Simulation summary

Rh8GeSb2 (space group Immm)
functional: r2SCAN
plasma frequency: 2.83 eV
root-mean-square Fermi velocity: 3.74 ×10⁵ m/s
λ × ρ_0: 25.5 ×10⁻¹⁶ Ω m²
min. plasma freq.: 2.46 eV
maximum plasma energy ħω_p: 3.23 eV
ρλ product along the best axis: 20.2 ×10⁻¹⁶ Ω m²

Zr4AuGe (space group P4/mcc)
functional: r2SCAN
plasma frequency: 2.93 eV
root-mean-square Fermi velocity: 2.72 ×10⁵ m/s
λ × ρ_0: 17.2 ×10⁻¹⁶ Ω m²
min. plasma freq.: 2.44 eV
maximum plasma energy ħω_p: 3.72 eV
ρλ product along the best axis: 11.3 ×10⁻¹⁶ Ω m²

Ti4CuC2S (space group P-6m2)
functional: r2SCAN
plasma frequency: 3.00 eV
root-mean-square Fermi velocity: 3.22 ×10⁵ m/s
λ × ρ_0: 19.2 ×10⁻¹⁶ Ω m²
min. plasma freq.: 2.31 eV
maximum plasma energy ħω_p: 3.29 eV
ρλ product along the best axis: 16.4 ×10⁻¹⁶ Ω m²

LaSc4Pd5 (space group P4/mmm)
functional: r2SCAN
plasma frequency: 4.76 eV
root-mean-square Fermi velocity: 5.57 ×10⁵ m/s
λ × ρ_0: 12.5 ×10⁻¹⁶ Ω m²
min. plasma freq.: 2.44 eV
maximum plasma energy ħω_p: 5.57 eV
ρλ product along the best axis: 9.30 ×10⁻¹⁶ Ω m²

Sc3Rh4Ga (space group R-3m)
functional: r2SCAN
plasma frequency: 2.09 eV
root-mean-square Fermi velocity: 4.11 ×10⁵ m/s
λ × ρ_0: 49.1 ×10⁻¹⁶ Ω m²
min. plasma freq.: 2.01 eV
maximum plasma energy ħω_p: 2.24 eV
ρλ product along the best axis: 45.1 ×10⁻¹⁶ Ω m²

PrNi4B (space group P6/mmm)
functional: r2SCAN
plasma frequency: 3.49 eV
root-mean-square Fermi velocity: 4.06 ×10⁵ m/s
λ × ρ_0: 17.3 ×10⁻¹⁶ Ω m²
min. plasma freq.: 2.58 eV
maximum plasma energy ħω_p: 4.81 eV
ρλ product along the best axis: 9.48 ×10⁻¹⁶ Ω m²

TiTaMoGa (space group P4mm)
functional: r2SCAN
plasma frequency: 3.05 eV
root-mean-square Fermi velocity: 4.02 ×10⁵ m/s
λ × ρ_0: 22.5 ×10⁻¹⁶ Ω m²
min. plasma freq.: 2.96 eV
maximum plasma energy ħω_p: 3.23 eV
ρλ product along the best axis: 19.8 ×10⁻¹⁶ Ω m²

Sr3In2Ga4 (space group C2/m)
functional: r2SCAN
plasma frequency: 3.65 eV
root-mean-square Fermi velocity: 5.94 ×10⁵ m/s
λ × ρ_0: 23.5 ×10⁻¹⁶ Ω m²
min. plasma freq.: 2.67 eV
maximum plasma energy ħω_p: 4.18 eV
ρλ product along the best axis: 17.6 ×10⁻¹⁶ Ω m²

Sc2AlB6 (space group Pbam)
functional: r2SCAN
plasma frequency: 3.32 eV
root-mean-square Fermi velocity: 4.94 ×10⁵ m/s
λ × ρ_0: 24.0 ×10⁻¹⁶ Ω m²
min. plasma freq.: 1.88 eV
maximum plasma energy ħω_p: 4.90 eV
ρλ product along the best axis: 11.6 ×10⁻¹⁶ Ω m²

NiPd3Si4 (space group P21/m)
functional: r2SCAN
plasma frequency: 5.00 eV
root-mean-square Fermi velocity: 7.18 ×10⁵ m/s
λ × ρ_0: 14.6 ×10⁻¹⁶ Ω m²
min. plasma freq.: 4.31 eV
maximum plasma energy ħω_p: 5.53 eV
ρλ product along the best axis: 11.6 ×10⁻¹⁶ Ω m²

Y2PtCu (space group Pmn21)
functional: r2SCAN
plasma frequency: 3.42 eV
root-mean-square Fermi velocity: 3.86 ×10⁵ m/s
λ × ρ_0: 17.0 ×10⁻¹⁶ Ω m²
min. plasma freq.: 3.09 eV
maximum plasma energy ħω_p: 3.69 eV
ρλ product along the best axis: 14.0 ×10⁻¹⁶ Ω m²

Mg8IrGe2 (space group C2/m)
functional: r2SCAN
plasma frequency: 3.06 eV
root-mean-square Fermi velocity: 5.84 ×10⁵ m/s
λ × ρ_0: 32.8 ×10⁻¹⁶ Ω m²
min. plasma freq.: 2.04 eV
maximum plasma energy ħω_p: 3.57 eV
ρλ product along the best axis: 25.5 ×10⁻¹⁶ Ω m²

Ti5Ni3 (space group I4/mcm)
functional: r2SCAN
plasma frequency: 2.16 eV
root-mean-square Fermi velocity: 1.36 ×10⁵ m/s
λ × ρ_0: 16.6 ×10⁻¹⁶ Ω m²
min. plasma freq.: 1.73 eV
maximum plasma energy ħω_p: 2.83 eV
ρλ product along the best axis: 10.9 ×10⁻¹⁶ Ω m²

MgNbRu2 (space group P4/mmm)
functional: r2SCAN
plasma frequency: 5.15 eV
root-mean-square Fermi velocity: 5.99 ×10⁵ m/s
λ × ρ_0: 11.8 ×10⁻¹⁶ Ω m²
min. plasma freq.: 4.14 eV
maximum plasma energy ħω_p: 5.59 eV
ρλ product along the best axis: 10.3 ×10⁻¹⁶ Ω m²

V2IrB2 (space group Pnnm)
functional: r2SCAN
plasma frequency: 3.42 eV
root-mean-square Fermi velocity: 3.07 ×10⁵ m/s
λ × ρ_0: 13.8 ×10⁻¹⁶ Ω m²
min. plasma freq.: 2.74 eV
maximum plasma energy ħω_p: 3.98 eV
ρλ product along the best axis: 9.83 ×10⁻¹⁶ Ω m²

MgZnGa3 (space group P21/m)
functional: r2SCAN
plasma frequency: 7.08 eV
root-mean-square Fermi velocity: 10.3 ×10⁵ m/s
λ × ρ_0: 10.5 ×10⁻¹⁶ Ω m²
min. plasma freq.: 6.23 eV
maximum plasma energy ħω_p: 8.07 eV
ρλ product along the best axis: 8.40 ×10⁻¹⁶ Ω m²

ScMg2Au8 (space group C2/m)
functional: r2SCAN
plasma frequency: 4.99 eV
root-mean-square Fermi velocity: 7.81 ×10⁵ m/s
λ × ρ_0: 16.2 ×10⁻¹⁶ Ω m²
min. plasma freq.: 4.81 eV
maximum plasma energy ħω_p: 5.12 eV
ρλ product along the best axis: 15.5 ×10⁻¹⁶ Ω m²

ZrNbTe4 (space group P2/m)
functional: r²SCAN+rVV10
plasma frequency: 3.27 eV
root-mean-square Fermi velocity: 4.67 ×10⁵ m/s
λ × ρ_0: 22.6 ×10⁻¹⁶ Ω m²
min. plasma freq.: 1.64 eV
maximum plasma energy ħω_p: 3.95 eV
ρλ product along the best axis: 16.3 ×10⁻¹⁶ Ω m²

MgPdPt (space group Pm)
functional: r2SCAN
plasma frequency: 5.51 eV
root-mean-square Fermi velocity: 6.83 ×10⁵ m/s
λ × ρ_0: 11.5 ×10⁻¹⁶ Ω m²
min. plasma freq.: 4.51 eV
maximum plasma energy ħω_p: 6.59 eV
ρλ product along the best axis: 7.89 ×10⁻¹⁶ Ω m²

Ag4Bi3GeTe8 (space group R-3m)
functional: r²SCAN+rVV10
plasma frequency: 2.56 eV
root-mean-square Fermi velocity: 5.53 ×10⁵ m/s
λ × ρ_0: 42.9 ×10⁻¹⁶ Ω m²
min. plasma freq.: 2.46 eV
maximum plasma energy ħω_p: 2.61 eV
ρλ product along the best axis: 41.4 ×10⁻¹⁶ Ω m²

Ni7Ir3 (space group C2/m)
functional: r2SCAN
plasma frequency: 4.19 eV
root-mean-square Fermi velocity: 2.54 ×10⁵ m/s
λ × ρ_0: 8.68 ×10⁻¹⁶ Ω m²
min. plasma freq.: 3.28 eV
maximum plasma energy ħω_p: 4.79 eV
ρλ product along the best axis: 7.26 ×10⁻¹⁶ Ω m²

Ba2LaCu4O8 (space group Cmmm)
functional: r2SCAN
plasma frequency: 2.20 eV
root-mean-square Fermi velocity: 4.22 ×10⁵ m/s
λ × ρ_0: 45.4 ×10⁻¹⁶ Ω m²
min. plasma freq.: 0.46 eV
maximum plasma energy ħω_p: 3.72 eV
ρλ product along the best axis: 16.5 ×10⁻¹⁶ Ω m²

ScCu2Ga2 (space group P4/nmm)
functional: r2SCAN
plasma frequency: 5.86 eV
root-mean-square Fermi velocity: 6.60 ×10⁵ m/s
λ × ρ_0: 9.83 ×10⁻¹⁶ Ω m²
min. plasma freq.: 5.37 eV
maximum plasma energy ħω_p: 6.10 eV
ρλ product along the best axis: 8.87 ×10⁻¹⁶ Ω m²

Ti3GeC (space group Pnma)
functional: r2SCAN
plasma frequency: 3.24 eV
root-mean-square Fermi velocity: 3.15 ×10⁵ m/s
λ × ρ_0: 15.7 ×10⁻¹⁶ Ω m²
min. plasma freq.: 1.55 eV
maximum plasma energy ħω_p: 4.85 eV
ρλ product along the best axis: 7.45 ×10⁻¹⁶ Ω m²